* AgInSTe (space group I212121), -2.25% uniaxial strain along [010]: GGA-PBEsol strain energy per atom 1.083 meV per atom, σ (uniaxial, tension positive) -0.527 GPa
* Rb3K3Cu2O2 (space group P-4m2): GGA-PBE Hill shear modulus 9.69 GPa, modulus of elasticity (Hill average) 24.04 GPa, elastic modulus C11 33.26 GPa, elastic modulus C12 6.51 GPa, elastic modulus C13 6.57 GPa